excess Ba atom in non-crystalline InGaZnO4, total charge +2, sample mean over the set of cells / r²SCAN (remark: a learned potential made the glass) / q_Bader(Ba) at the starting point of migration 1.60 e / initial-state total magnetic moment for migration 0 μB / nearest-neighbor distance of Ba in the initial state of migration 2.54 angstrom / strain energy of the glass in the initial state of migration 2.62 eV
interstitial Ba impurity in carbon-doped silicon oxide (SiCOH) with 2 CH3 per 3 Si, defect charge 0, energetically preferred site of each cell, arithmetic mean over cells / r²SCAN (remark: the glass is a bond-switching model) / electrons lost by Ba according to Bader charge analysis 1.65 e / total spin moment M_tot 0 μB